Computed values

Calculations on tetragonal NiAgCu5 (No. 107) with SevenNet-0 (machine-learned potential) (remark: without LO-TO splitting) yield a highest-frequency Γ mode without LO–TO splitting of 252 cm⁻¹.
Calculations on monoclinic CsPdTe (No. 12) with GGA-PBEsol (remark: without LO-TO splitting) yield a highest-frequency Γ mode without LO–TO splitting of 237 cm⁻¹.
Calculations on Mn2FeAs (F-43m) with PET-OMat-S (machine-learned potential) (remark: without LO-TO splitting) yield a highest-frequency Γ mode without LO–TO splitting of 260 cm⁻¹.
Calculations on Ta2WTiC4 (I-4m2) with GGA-PBEsol (remark: without LO-TO splitting) yield a highest-frequency Γ mode without LO–TO splitting of 661 cm⁻¹.
Calculations on orthorhombic InGaSe3 (No. 36) with PET-OMat-S+D3(BJ) (machine-learned potential) (remark: without LO-TO splitting) yield a highest-frequency Γ mode without LO–TO splitting of 268 cm⁻¹.
With EAM (force field), we obtain for tetragonal Ti3Mo2Pt (No. 123) (remark: without LO-TO splitting) a highest-frequency Γ mode without LO–TO splitting of 248 cm⁻¹.
With PET-OMAD-S (machine-learned potential), we obtain for hexagonal Zr4GeC2S (No. 187) (remark: without LO-TO splitting) a highest-frequency Γ mode without LO–TO splitting of 580 cm⁻¹.
Calculations on trigonal InGeO3 (No. 162) with SevenNet-0 (machine-learned potential) (remark: without LO-TO splitting) yield a highest-frequency Γ mode without LO–TO splitting of 714 cm⁻¹.